DFT results

[DFT (r2SCAN)] YNb3O6 in #71: largest atomic moment = 0.37 μB, magnetisation = 0.00 T, lead of parallel spins over the best other order = -4 meV per magnetic atom
[DD-r2SCANH] alpha-beryllium sulfate: excess of the least direct gap over the band gap by DD-r2SCANH = 0.22 eV
[DFT (r2SCAN)] Sr4Mn2Ga2O11 in #65: formation energy = -2.52 eV per atom
[DFT (r2SCAN)] Cs3Li3SbAs in #160: volume = 37.1 Å³ per atom